Computed values

Q: What does HSE06 give for Al-site Fe in α-alumina (space group R$\bar{3}$c, no. 167) (net spin moment: 4 μB for charge +1, 5 μB for charge 0, metastable defect configuration for charge +1) (remark: such energies were too low in their lab check)?
A: The vertical emission energy for recombination of a conduction band electron with the defect in charge state +1 is 5.75 eV and the E$_{abs}$ for hole photoemission to the valence band from q = +1 (vertical) is 2.36 eV.

Q: What does r2SCAN give for a complex of the H interstitial and Si-site Hf in alpha-quartz silica (space group P3$_2$21, no. 154) (μ$_{tot}$(q = +1) = 0 μB, μ$_{tot}$(q = 0) = 1 μB) (remark: one charge is never the lowest (negative U); such energies were too low in their lab check)?
A: The vertical emission energy for recombination of a conduction band electron with the defect in charge state +1 is 0.34 eV, the vertical excitation energy from the defect level to the CBM, initial charge state 0 is 3.83 eV, the vertical optical emission energy, defect to valence band, charge 0 before capture is 2.78 eV and the E$_{abs}$ for hole photoemission to the valence band from q = +1 (vertical) is 6.27 eV.

Q: What does HSE06 give for a complex of the H interstitial and Sn on a lattice site in diamond cubic silicon (net spin moment: 0 μB for charge +1, 1 μB for charge 0, metastable defect configuration for charge +1) (remark: one charge is never the lowest (negative U); such energies were too low in their lab check)?
A: The vertical emission energy for recombination of a conduction band electron with the defect in charge state +1 is 0.90 eV and the E$_{abs}$ for hole photoemission to the valence band from q = +1 (vertical) is 0.24 eV.

Q: What does DD-r2SCAN give for Hf-site Cr in m-hafnium oxide (μ$_{tot}$(q = +1) = 1 μB, μ$_{tot}$(q = 0) = 2 μB) (remark: such values missed their lab check)?
A: The vertical emission energy for recombination of a conduction band electron with the defect in charge state +1 is 4.39 eV.

Task: estimate the HISS result for N-site Sb in hexagonal gallium nitride (μ$_{tot}$(q = +3) = 1 μB, μ$_{tot}$(q = +2) = 2 μB) (remark: the spin is unsure; a lower electronic state was found; such values missed their lab check).
Answer: vertical emission energy for recombination of a conduction band electron with the defect in charge state +3 1.33 eV and E$_{abs}$ for hole photoemission to the valence band from q = +3 (vertical) 2.73 eV

Q: What does DD-r2SCAN give for As on O's site in β-Ga2O3 (space group C2/m) (on the O site with 3 Ga neighbours at a mean 1.91 Å, net spin 0 μB at charge +3 and 1 μB at charge +2, in a metastable form at charge +3) (remark: it has rearranged away from the named sites; a lower electronic state was found; one charge is never the lowest (negative U); such values missed their lab check)?
A: The vertical emission energy for recombination of a conduction band electron with the defect in charge state +3 is 0.40 eV and the vertical excitation energy from the defect level to the CBM, initial charge state +2 is 4.52 eV.

Q: What does HISS give for the Mo interstitial in 4H-silicon carbide (μ$_{tot}$(q = +1) = 1 μB, μ$_{tot}$(q = 0) = 0 μB) (remark: such values missed their lab check)?
A: The vertical emission energy for recombination of a conduction band electron with the defect in charge state +1 is 0.95 eV, the vertical excitation energy from the defect level to the CBM, initial charge state 0 is 1.75 eV, the vertical optical emission energy, defect to valence band, charge 0 before capture is 1.93 eV and the E$_{abs}$ for hole photoemission to the valence band from q = +1 (vertical) is 2.73 eV.

Task: estimate the HISS result for Zr-site Os in monoclinic zirconia (net spin moment: 1 μB for charge -3, 0 μB for charge -4, metastable defect configuration for charge -3) (remark: one charge is never the lowest (negative U); such values missed their lab check).
Answer: vertical emission energy for recombination of a conduction band electron with the defect in charge state -3 0.20 eV and vertical excitation energy from the defect level to the CBM, initial charge state -4 2.17 eV